Q: What does MS-B86bl give for a (111) film of Ru3V (approximately 9 Å thick, with Ni on the outermost Ru sites)?
A: The electronic density of states near the Fermi level (within about 0.2 eV) is 1.107 states/eV per atom.